Computed values

Crystal  Space group  Functional  Result
trigonal PdAcBr  P-3m1, trigonal  HSE06  computed band gap 0.74 eV
tetragonal Al2Pd3  I4/mmm, tetragonal  r2SCAN  width of hyperbolic range 0.00 eV; mean interband ε2 from 800 to 2500 nm 19
monoclinic Pa2LiNa3S6  C2/m, monoclinic  r2SCAN shifted to the HSE06 gap  refractive index at long wavelengths 2.17; electronic permittivity 4.69; refractive index at 589 nm 2.34; birefringence at long wavelengths 0.120; birefringence at 589 nm 0.176; onset of direct absorption at 1 per μm 2.17 eV
hexagonal ReCs6P4  P6_3mc, hexagonal  r2SCAN+rVV10  mean Bader charge (Cs) 0.66 e; mean Bader charge (Re) 0.52 e; mean Bader charge (P) -1.10 e